Simulation summary

Formula  Space group  Case  Method  Remark  Result  experiment
Ta2W2CN3  Imm2  -  DFT-r2SCAN  -  ΔHf -0.75 eV atom⁻¹  -
Ga2InSb3Te9  -  two-dimensional structure  RPBE  doubtful  electron affinity (EA) 4.48 eV  -
Ge2STe  Cm  In substituting for Ge (site 4 of 4), 1 in 16  RPBE  doubtful: it includes the strain energy of another functional's geometry  energy of substitution 0.01 eV  -
Pb6S5Se(110) surface  P2/m  thickness t = 3.7 Å  BLYP  -  electron affinity (EA) 3.21 eV  -
Ru2NbTi  Fm-3m  Mo_Ti center, x_Mo = 25%  DFT-PBE  -  lattice parameter a 6.260 angstrom; mean distance between the dopant and its 8 nearest neighbours 2.762 angstrom; atomic volume change ΔΩ/Ω0 0.191 %  -
W2VSi6  Fmmm  -  SevenNet-0 (machine-learned potential)  -  B0 219 GPa  -
Al3In2P5  Cm  V_P[0] center (site 1 of 3), calculated in a cell of 30 atoms  DFT-PBE  doubtful: the moment doesn't fit the electron count, so bands are partly filled on this k-mesh  net magnetic moment of the simulation cell (spin only) 0.654 μB; maximum site-projected spin moment 0.043 μB  -
MoW  -  film with its surfaces parallel to the (001) planes, film thickness ~9 Å, {110}-oriented with respect to the parent cubic axes, Ta in place of the outermost Mo  DFT-PBEsol  -  calculated energy band gap 0.00 eV  -
Ti3NbO8  Cmmm  In_Ti center (site 2 of 2), substituted fraction x = 1/6  SCAN  -  near-Fermi-level density of states (DOS, window half-width ≈ 0.4 eV) 0.404 states/eV per atom  -
B1 AgCl(001) surface  -  thickness t = 10.9 Å  DFT-PBE  -  electron affinity (EA) 4.45 eV  AgCl (Fm-3m): electron affinity = 3 eV
rhombohedral In2O3(0001) surface  -  thickness t = 14.8 Å  DFT-PBE  -  average distance from each atom to its closest neighbor 2.118 angstrom; geometric slab thickness excluding atomic radii 12.56 angstrom; shortest interatomic distance 2.009 angstrom  -
SnGe  C2/m  -  r²SCAN+rVV10  -  near-Fermi-level density of states (DOS, window half-width ≈ 0.2 eV) 0.417 states/eV per atom  -
WP2  P-6m2  -  DFT-PBEsol  -  lattice parameter a 3.311 angstrom; unit cell dimension c 5.109 angstrom; ρ 8.417 g/cm^3; average distance from each atom to its closest neighbor 2.254 angstrom; mean nearest-neighbor distance dNN(P) 2.177 angstrom  WP2 (α, C2/m): density = 9.3 g/cm³
VWGe2Si2  Cmmm  (010) surface, 8.0 Å film  DFT-PBE  -  work function 4.48 eV  -
Si3Ge5  P-43m  N_Ge center (next to 4 Ge), substituted fraction x = 1/20  DFT-PBE  -  energy of substitution 2.02 eV  -
ZrHfCa2Te6  P2_1/c  -  DFT-PBEsol  -  energy of mixing ΔE_mix (reference states: CaHfTe3 and CaZrTe3, both in space group Pnma) -0.232 meV per atom  -